Simulation summary

Task: estimate the ωB97M-V/SMD//B3LYP-D4 with no outer waters result for the replacement of H2O in [CrCl3(H2O)3] by Cl⁻ to form [CrCl4(H2O)2]⁻ in aqueous solution (remark: this method missed its lab check; the method's mean absolute error on like measurements is 8.1 log units).
Answer: log K for binding at 25 °C 3.3 and ΔrG⦵(25 °C) -18.8 kJ/mol

Q: What does PBEsol ΔSCF on HSE06 geometries give for a Ga atom (bonded to 3 N at 2.02 to 2.04 Å and 1 Al at 2.61 Å; 1.5 Å from the defect's centre; 0.7 Å into the Al0.25Ga0.75N from the interface at the Ga face (0001) of Al0.25Ga0.75N) at an O vacancy (charge 0; 0.8 Å into the amorphous Al2O3 from the interface at the Ga face (0001) of Al0.25Ga0.75N) in a stack of Al2O3/Al0.25Ga0.75N(0001) (remark: atoms' shifts narrowly missed their lab check; one small model of the interface; the glass has partly ordered)?
A: The Ga 2p binding energy minus its average over interior sites of the Al0.25Ga0.75N without the defect is -0.51 eV, the Ga 2p initial-state shift with respect to the average binding energy in the interior of the Al0.25Ga0.75N without the defect is -0.29 eV and the core-hole screening term in the gallium 2p photoemission shift from the mean line inside the Al0.25Ga0.75N before the defect is introduced is -0.22 eV.